When FeMo4Ta5 (P4/mmm, #123) is calculated with r2SCAN meta-GGA, the bulk elastic modulus is 232 GPa. When CoCrGa2 (Fm-3m, #225) is calculated with r2SCAN meta-GGA, the bulk elastic modulus is 124 GPa. We ran r2SCAN meta-GGA on KNaMg3O4 (P-1) and found that its bulk elastic modulus is 82 GPa. We ran r2SCAN meta-GGA on Sc3Ir4Ga8 (Fm-3m) and found that its bulk elastic modulus is 154 GPa. When Ba3O6Sc2 (I4/mmm, #139) is calculated with r2SCAN meta-GGA, the bulk elastic modulus is 102 GPa. When La4O18RhSi5 (P1, #1) is calculated with r2SCAN meta-GGA, the bulk elastic modulus is 80 GPa. We ran r2SCAN+rVV10 on CaHf(BO3)2 (R-3) and found that its bulk elastic modulus is 130 GPa. When Ba2CuHe2O4Sc (P4/mmm, #123) is calculated with r2SCAN meta-GGA, the bulk elastic modulus is 89 GPa.